Computed values

Within transition-state theory on HSE06-D3(BJ)//r2SCAN+rVV10, the etch step (*O)3Si(CH3) + HF(g) + H2O(g) → (*O)3SiF + CH4(g) + H2O(g) (HF replacing CH3, with H2O as the proton's relay) on Si-CH3-terminated α-cristobalite SiO2(101) at 4.9 groups nm⁻² (1.63 nm² cell) (remark: r2SCAN+rVV10 missed its lab check on barriers) is found to have a log₁₀[k(25 °C)/s⁻¹] for reaction from the adsorbed complex of -24.5, a log₁₀[k(250 °C)/s⁻¹] for reaction from the adsorbed complex of -9.3 and a log₁₀[k(600 °C)/s⁻¹] for reaction from the adsorbed complex of -1.2.